DFT results

formula  space group  case  functional  remark  result
tetragonal SrMgAgSn2  I-4m2  -3% strain applied along the [001] axis  SevenNet-l3i5 (machine-learned potential)  -  strain energy 2.737 meV atom⁻¹; uniaxial stress (tension positive) -1.074 GPa
B2 TiRu  Pm-3m  shear strain of +4.5% between the [001] and [110] directions  PET-OMAD-S (machine-learned potential)  -  strain energy 7.544 meV atom⁻¹; shear stress component 3.816 GPa
rhombohedral AlN  R3m  +1.6% strain applied along the [0001] axis  MEAM (force field)  -  strain energy 2.128 meV atom⁻¹; uniaxial stress (tension positive) 4.130 GPa
cubic Mg3HgTe4  P-43m  [001] axis strained by +3%, remaining dimensions unchanged  GGA-PBEsol  -  strain energy 4.363 meV atom⁻¹; uniaxial stress (tension positive) 1.373 GPa
orthorhombic BeZn3S2Se2  Cmm2  under biaxial strain of -0.5% in the (001) plane  GGA-PBEsol  -  strain energy 0.306 meV atom⁻¹; mean in-plane normal stress in the tension-positive convention -0.509 GPa
cubic TiMnRhGe  F-43m  +1.6% (001) biaxial strain, out-of-plane dimension fixed  r²SCAN  -  strain energy 10.45 meV atom⁻¹; mean in-plane normal stress in the tension-positive convention 7.682 GPa
rhombohedral Mg4HgS2Se3  R3m  shear strain of +1.2% between the [11-20] and [0001] directions  BEEF-vdW  -  strain energy 0.168 meV atom⁻¹; shear stress component 0.172 GPa
CaIrO3-type MgGeO3  -  +2.25% strain applied along the [010] axis  rigid-ion Morse (force field)  -  strain energy 4.408 meV atom⁻¹; uniaxial stress (tension positive) 6.650 GPa
rhombohedral Tl2Ga2Se3Te  R3m  under biaxial strain of +2.4% in the (0001) plane  LDA  -  strain energy 7.872 meV atom⁻¹; mean in-plane normal stress in the tension-positive convention 1.805 GPa
monoclinic Cd2Zn3O5  Cm  +1.2% strain applied along the [100] axis  PET-MAD-S 1.6 (machine-learned potential)  -  strain energy 0.780 meV atom⁻¹; uniaxial stress (tension positive) 1.491 GPa
Rb2AuH5  I4mm  +3.6% biaxial strain in the (001) plane, other dimensions held  r²SCAN  -  strain energy 4.519 meV atom⁻¹; mean in-plane normal stress in the tension-positive convention 0.946 GPa
monoclinic WAlO4  C2/m  +2% (001) biaxial strain, out-of-plane dimension fixed  HSE  doubtful: two programs disagree under PBEsol  strain energy 14.86 meV atom⁻¹